Calculated properties

Crystal & Space group & Case & Theory & Volume [Å³ per atom] \\
\hline
BaFe$_2$HfO$_6$ & R32, No. 155 & - & r²SCAN & 12 \\
Mg$_4$Zn$_3$O$_7$ & R$\bar{3}$m, No. 166 & +2.25% [0001] uniaxial strain & GGA-PBEsol & 10 \\